{"compound": "reaction O2* → 2 O* on Si-terminated Mo3Si(110)", "method": "harmonic transition-state theory on rev-vdW-DF2", "remark": "this method missed its lab check on barriers; a lower minimum than the products' lies just after the saddle; it probably has a faster way to split", "log10 of the reverse reaction rate per site in s⁻¹ at unit coverages and 300 °C": -18.6}
{"compound": "hydrogen transfer to the surface (Si2H6* → SiH3SiH2* + H*) on Si-terminated C54-TiSi2(111) with an initial Br adatom density of 8.8 nm⁻²", "system": "slab cell with a surface area of 1.36 nm²", "method": "harmonic transition-state theory on RPBE//rev-vdW-DF2", "remark": "the surface itself rearranges; the layer rearranges into a higher form than its reference, and a lower one may exist; an adsorbed state may be short-lived; the layer has a lower arrangement that the search missed; the search may have missed a lower arrangement of the layer; may include a further rebuilding of the surface; the layer is metastable", "log10 of the reverse reaction rate per site in s⁻¹ at unit coverages and 300 °C": 6.5}
{"compound": "reaction Si2* → 2 Si* on Si-terminated tetragonal WSi2(112)", "method": "harmonic transition-state theory on RPBE//rev-vdW-DF2", "remark": "the saddle has no imaginary mode on a rigid slab; the surface itself rearranges", "log10 of the reverse reaction rate per site in s⁻¹ at unit coverages and 300 °C": 11.6}
{"compound": "Co(0001)-mediated dissociation AlH(N(CH3)3)_ad → Al(N(CH3)3)_ad + H_ad", "method": "harmonic transition-state theory on r2SCAN+rVV10//rev-vdW-DF2", "remark": "the same calculation in rev-vdW-DF2 missed its lab check on barriers", "log10 of the reverse reaction rate per site in s⁻¹ at unit coverages and 300 °C": 11.4}
{"compound": "surface step BH3* + F* → BH2* + HF* on an Mo(110) slab carrying 7.1 preadsorbed F atoms per nm²", "system": "slab cell with a surface area of 1.12 nm²", "method": "harmonic transition-state theory on rev-vdW-DF2", "remark": "this method missed its lab check on clean surfaces' barriers; the layer rearranges into a higher form than its reference, and a lower one may exist; an adsorbed state may be short-lived", "log10 of the reverse reaction rate per site in s⁻¹ at unit coverages and 300 °C": 10.7}
{"compound": "SiH2* dissociation to SiH* + H* at the (111) surface of iridium", "method": "harmonic transition-state theory on optB88-vdW//rev-vdW-DF2", "remark": "the same calculation in rev-vdW-DF2 missed its lab check on barriers; no saddle was found on the path", "log10 of the reverse reaction rate per site in s⁻¹ at unit coverages and 300 °C": 6.0}
{"compound": "elementary step BHOH* + * → BH* + OH* on Ru(0001)", "method": "harmonic transition-state theory on r2SCAN+rVV10//rev-vdW-DF2", "remark": "the same calculation in rev-vdW-DF2 missed its lab check on barriers", "log10 of the reverse reaction rate per site in s⁻¹ at unit coverages and 300 °C": 5.6}
{"compound": "the reaction cyclo[CH(SiCl)CHCHCHCH]* → (Cp)* + SiCl* on Si-terminated tetragonal MoSi2(112)", "method": "harmonic transition-state theory on RPBE//rev-vdW-DF2", "remark": "the surface itself rearranges; a lower minimum than the products' lies just after the saddle", "log10 of the reverse reaction rate per site in s⁻¹ at unit coverages and 300 °C": 7.7}
{"compound": "the reaction ScI3* + AlCl2* → AlCl2I* + ScI2* on Al/Sc-terminated Al3Sc(111)", "method": "harmonic transition-state theory on optB88-vdW//rev-vdW-DF2", "remark": "the same calculation in rev-vdW-DF2 missed its lab check on barriers; the barrier may be too low, as DFT didn't follow the whole path", "log10 of the reverse reaction rate per site in s⁻¹ at unit coverages and 300 °C": 13.1}
{"compound": "the reaction SiI3N(C(CH3)(NCH3))(CH3)* → Me-amd* + SiI3* on Ni-terminated δ-Ni2Si(100) (axes b < a < c)", "system": "Me-amd: N,N'-dimethylacetamidinate", "method": "harmonic transition-state theory on RPBE//rev-vdW-DF2", "remark": "the path may rise further; only an estimate, as no saddle converged; further bonds break past the saddle", "log10 of the reverse reaction rate per site in s⁻¹ at unit coverages and 300 °C": -3.6, "base-10 logarithm of the reactive sticking coefficient at 300 °C": -8.0}
{"compound": "the reaction Al(N(CH3)2)2* + CoCl2* → Al(N(CH3)2)2Cl* + CoCl* on Al/Co-terminated CoAl(110)", "method": "harmonic transition-state theory on rev-vdW-DF2", "remark": "this method missed its lab check on barriers; the program warned about an electronic state", "log10 of the reverse reaction rate per site in s⁻¹ at unit coverages and 300 °C": 4.2}
{"compound": "reaction AlH2(Cp)* → AlH2* + (Cp)* on Al-terminated γ-TiAl(110)", "method": "harmonic transition-state theory on r2SCAN+rVV10//rev-vdW-DF2", "remark": "the same calculation in rev-vdW-DF2 missed its lab check on barriers; the slab's lower magnetic state isn't used", "log10 of the reverse reaction rate per site in s⁻¹ at unit coverages and 300 °C": 10.0, "base-10 logarithm of the reactive sticking coefficient at 300 °C": 0.0}
{"compound": "elementary step MoO(HCl)NCl* → MoONCl* + HCl* on the Mo/N termination of β-Mo2N(001)", "method": "harmonic transition-state theory on r2SCAN+rVV10//rev-vdW-DF2", "remark": "the same calculation in rev-vdW-DF2 missed its lab check on barriers", "log10 of the reverse reaction rate per site in s⁻¹ at unit coverages and 300 °C": 7.6}
{"compound": "adsorbed NH3 + adsorbed F → adsorbed NH2 + adsorbed HF on Si-terminated CoSi2(111)", "method": "harmonic transition-state theory on RPBE//rev-vdW-DF2", "log10 of the reverse reaction rate per site in s⁻¹ at unit coverages and 300 °C": 9.0}
{"compound": "the reaction H2* → 2 H* on Rh(211) precovered with 15.0 H per nm²", "system": "1.07 nm² cell", "method": "harmonic transition-state theory on rev-vdW-DF2", "remark": "this method missed its lab check on clean surfaces' barriers; getting through the layer probably has a higher barrier", "log10 of the reverse reaction rate per site in s⁻¹ at unit coverages and 300 °C": 8.1, "log10 of the probability of reaction per impinging gas molecule at 300 °C, provided the layer does not block it": -0.7}
{"compound": "reaction between adsorbed H2O and one oxygen adatom to yield 2 surface-bound OH species on the N/Ti-terminated (100) face of TiN", "method": "harmonic transition-state theory on optB88-vdW//rev-vdW-DF2", "remark": "the same calculation in rev-vdW-DF2 missed its lab check on barriers", "log10 of the reverse reaction rate per site in s⁻¹ at unit coverages and 300 °C": 6.6}